First-principles data

Calculations on a freestanding sheet of hafnium platinum selenide HfPtSe$_4$ with PW91 yield an electron affinity (EA) of 4.64 eV. Calculations on InAlPSb [P3m1] with PBEsol yield a lowest zone-centre optic mode frequency (negative when imaginary) of 45.52 cm^-1. Calculations on a sheet of CdGeI4 [Pm] (3 layers) with vdW-DF-C09 yield a computed min. direct gap of 2.354 eV. With RPBE, we obtain for triclinic Hf$_2$SnSiO$_8$ [P-1] (remark: doubtful: it includes the strain energy of another functional's geometry) a mixing energy relative to SnSi$_3$O$_8$ and SnHf$_3$O$_8$ in the C2/m structure of 62.38 meV atom⁻¹. With LDA, we obtain for the (11-20) surface plane of trigonal Ni-Au-In-Bi compound Ni$_2$AuInBi [P3m1] (t$_{film}$ = 4.4 Å) a WF of 4.57 eV. Calculations on GaAlInH9 [P3m1] with PET-MAD-S 1.6 (machine-learned potential) yield a Hill-averaged shear modulus G$_H$ of 35.87 GPa, a Young's modulus E in the Hill approximation of 88.67 GPa and a highest Γ-point phonon frequency of the simulation cell of 1978 cm^-1. Calculations on Mg3La3Tl2Ga [P-6] with PET-OMat-S (machine-learned potential) yield a cell volume per atom of 27.8 Å3/atom. With PBE, we obtain for the (010) surface plane of monoclinic TaTiSiGe [Cm] (t$_{film}$ = 3.6 Å) a WF of 3.99 eV. With HSE06, we obtain for a freestanding sheet of orthorhombic BiSbS$_2$I$_2$ [Pmc2$_1$] (2L) an electron affinity (EA) of 4.47 eV. Calculations on a sheet of MnReS4 [P-1] (1 layer) with PBE+D3(BJ) yield a computed band gap E$_g$ of 1.01 eV. Calculations on the (11-20) surface plane of trigonal NiCoAsSb [P3m1] (t$_{film}$ = 7.4 Å) with PBE yield a DOS within ~0.2 eV of E$_F$ of 0.787 states/eV per atom. Calculations on monoclinic Fe-Ni compound Fe$_2$Ni$_3$ [C2/m] with PBE yield a cell volume per atom of 11.2 Å3/atom. With SCAN, we obtain for the (001) surface plane of monoclinic PdSeS [P2$_1$/c] (t$_{film}$ = 11.4 Å) a WF of 5.13 eV. With SevenNet-0 (machine-learned potential), we obtain for the point defect Va$_{Nb}$[0] (site 3 of 4) in monoclinic tantalum niobium vanadium nitride Ta$_3$Nb$_4$VN$_8$ [Cm] (32-atom cell, μ$_i$ = μ$_i$(pure element)) a defect formation enthalpy ΔH$_f$ of 1.77 eV. With LDA, we obtain for NiAs-type chromium(II) telluride a magnetic moment per atom of 1.72 μ_B/atom. As measured, CrTe (P63/mmc) has a saturation moment per atom of 1.25 μB (0 K). With MACE-MPA-0 (machine-learned potential), we obtain for a neutral Nb antisite on the Te site (Nb_Te) (next to 3 Nb) in WNbTe4 [P-6m2] (24-atom simulation cell, with respect to the elemental phases) (remark: doubtful: it includes the strain energy of another functional's geometry) a defect formation enthalpy ΔH$_f$ of 3.46 eV.